Compound, Symmetry, System, Theory, Remark, Highest Γ-point phonon frequency [1/cm]
PtSe2I6, P-1, -, rVV10, without LO-TO splitting, 205
RhNi₃Al₄, Im-3m, -, PBEsol, without LO-TO splitting, 378
Pb₂GeSn, P3m1, -2.4% biaxial strain in the (0001) plane, PBEsol, without LO-TO splitting, 184
HfIrCu, Cmcm, -, PET-OMAD-S (machine-learned potential), without LO-TO splitting, 239